Simulation summary

## post-perovskite magnesium metagermanate (space group #63), +1% equibiaxial strain in (100)
PET-OMAD-S (machine-learned potential) results
energy relative to the unstrained cell: 2.499 meV/atom
mean in-plane stress, positive in tension: 4.225 GPa

## CoNi4Al5 (space group P3m1), -2.4% biaxial strain in the (0001) plane
EAM (force field) results
remark: doubtful: it relaxed to a cell whose proportions differ from the given one's by over 8%
energy relative to the unstrained cell: 6.806 meV/atom
mean in-plane stress, positive in tension: -3.402 GPa

## W₄BC (space group #13), -0.75% equibiaxial strain in (100)
CHGNet 0.3.0 (machine-learned potential) results
energy relative to the unstrained cell: 0.716 meV/atom
mean in-plane stress, positive in tension: -1.136 GPa

## Si₃Ge₅ (space group #160), -1.5% equibiaxial strain in (0001)
PBEsol results
energy relative to the unstrained cell: 6.160 meV/atom
mean in-plane stress, positive in tension: -3.007 GPa

## Al₂Mn₃PdZr₂ (space group #156), -0.8% equibiaxial strain in (101̄0)
SevenNet-0 (machine-learned potential) results
energy relative to the unstrained cell: 1.192 meV/atom
mean in-plane stress, positive in tension: -1.523 GPa

## NaHCl₂ (space group #58), [010] axis strained by +4.5%, remaining dimensions unchanged
vdW-DF-cx results
energy relative to the unstrained cell: 3.817 meV/atom
uniaxial stress, positive in tension: 1.255 GPa

## Hg₃CdS₂Te₂ (space group #160), +1% [11̄00] uniaxial strain
MACE-MPA-0 (machine-learned potential) results
energy relative to the unstrained cell: 0.375 meV/atom
uniaxial stress, positive in tension: 0.379 GPa

## h-BN (space group P63/mmc), +1% uniaxial strain along [1-100]
rev-vdW-DF2 results
energy relative to the unstrained cell: 2.234 meV/atom
uniaxial stress, positive in tension: 8.227 GPa

## kesterite ZnAg₂SiS₄, -4.5% biaxial strain parallel to (001), zero out-of-plane strain
SevenNet-l3i5 (machine-learned potential) results
energy relative to the unstrained cell: 42.91 meV/atom
mean in-plane stress, positive in tension: -8.031 GPa

## HfCa₃Sr₃O₈ (space group #12), +2% [001] uniaxial strain
PBEsol results
energy relative to the unstrained cell: 2.694 meV/atom
uniaxial stress, positive in tension: 2.887 GPa

## SnSb₂Te₄ (space group #166), +1.5% [11̄00] uniaxial strain
r2SCAN+rVV10 results
energy relative to the unstrained cell: 1.268 meV/atom
uniaxial stress, positive in tension: 0.839 GPa

## C38-type manganese aluminum germanide, +0.5% [100] uniaxial strain
r2SCAN results
remark: doubtful
energy relative to the unstrained cell: 0.131 meV/atom
uniaxial stress, positive in tension: 0.614 GPa

## Ta5Cr4 (space group I4/mmm), -3% biaxial strain in the (110) plane
SevenNet-l3i5 (machine-learned potential) results
energy relative to the unstrained cell: 19.51 meV/atom
mean in-plane stress, positive in tension: -7.409 GPa

## Ga₂CuFe (space group #123), +1.2% [001] uniaxial strain
SevenNet-0 (machine-learned potential) results
energy relative to the unstrained cell: 0.254 meV/atom
uniaxial stress, positive in tension: 0.533 GPa

## Ga₃In₂P₅ (space group #8), +1.2% [010] uniaxial strain
GFN1-xTB (tight binding) results
energy relative to the unstrained cell: 0.944 meV/atom
uniaxial stress, positive in tension: 1.067 GPa

## Ga₇P₄Sb₃ (space group #160), +0.75% equibiaxial strain in (112̄0)
r2SCAN results
energy relative to the unstrained cell: 1.028 meV/atom
mean in-plane stress, positive in tension: 1.062 GPa

## InAuPd (space group #107), -2.25% [001] uniaxial strain
PET-OMAD-S (machine-learned potential) results
energy relative to the unstrained cell: 1.419 meV/atom
uniaxial stress, positive in tension: -1.285 GPa

## Ba2LaSbO6 (space group R-3), -1.5% biaxial strain in the (0001) plane, other dimensions held
PBEsol results
energy relative to the unstrained cell: 7.631 meV/atom
mean in-plane stress, positive in tension: -4.964 GPa

## CF₅NS₂ (space group #2), +1% equibiaxial strain in (100)
rev-vdW-DF2 results
energy relative to the unstrained cell: 0.092 meV/atom
mean in-plane stress, positive in tension: 0.152 GPa

## W6Cu7 (space group R-3m), +1% uniaxial strain along [1-100]
EAM (force field) results
energy relative to the unstrained cell: 1.143 meV/atom
uniaxial stress, positive in tension: 2.658 GPa

## Sr₄Te₃S (space group #221), [001] axis strained by +2%, remaining dimensions unchanged
PBEsol results
energy relative to the unstrained cell: 3.459 meV/atom
uniaxial stress, positive in tension: 1.619 GPa

## SnCdAsSb (space group #9), +2% [001] uniaxial strain
optPBE-vdW results
energy relative to the unstrained cell: 1.950 meV/atom
uniaxial stress, positive in tension: 0.994 GPa

## CaPt2AlSn (space group P4/nmm), -2% uniaxial strain along [110]
CHGNet 0.3.0 (machine-learned potential) results
energy relative to the unstrained cell: 0.554 meV/atom
uniaxial stress, positive in tension: -0.509 GPa

## Pt₃Co₃ReMn₂V₃ (space group #2), +1.5% equibiaxial strain in (100)
PET-OMat-S (machine-learned potential) results
energy relative to the unstrained cell: 6.086 meV/atom
mean in-plane stress, positive in tension: 5.122 GPa

## Ag₂Rb₅KBr₄ (space group #12), -0.75% [100] uniaxial strain
MACE-MPA-0 (machine-learned potential) results
energy relative to the unstrained cell: 0.078 meV/atom
uniaxial stress, positive in tension: -0.075 GPa

## Sn₃Pt₂ (space group #11), +3% biaxial strain parallel to (010), zero out-of-plane strain
CHGNet 0.3.0 (machine-learned potential) results
energy relative to the unstrained cell: 8.997 meV/atom
mean in-plane stress, positive in tension: 1.852 GPa

## Rh₇Ti (space group #225), +2% biaxial strain parallel to (110), zero out-of-plane strain
SevenNet-l3i5 (machine-learned potential) results
energy relative to the unstrained cell: 18.90 meV/atom
mean in-plane stress, positive in tension: 9.982 GPa

## NiLaAs₂ (space group #129), +2% biaxial strain parallel to (001), zero out-of-plane strain
PET-MAD-S 1.6 (machine-learned potential) results
energy relative to the unstrained cell: 7.722 meV/atom
mean in-plane stress, positive in tension: 2.888 GPa

## Cu4Al (space group P213), -1% biaxial strain in the (110) plane
r2SCAN results
energy relative to the unstrained cell: 2.032 meV/atom
mean in-plane stress, positive in tension: -2.332 GPa

## Sn₂Rh (space group #64), -1% equibiaxial strain in (010)
MACE-MPA-0 (machine-learned potential) results
energy relative to the unstrained cell: 2.089 meV/atom
mean in-plane stress, positive in tension: -1.641 GPa

## TiNb4C4 (space group I4/m), +1% uniaxial strain along [110]
PET-MAD-S 1.6 (machine-learned potential) results
energy relative to the unstrained cell: 1.255 meV/atom
uniaxial stress, positive in tension: 3.372 GPa

## Bi₂CN₂O₂ (space group #164), +1.2% equibiaxial strain in (101̄0)
BEEF-vdW results
energy relative to the unstrained cell: 1.819 meV/atom
mean in-plane stress, positive in tension: 1.606 GPa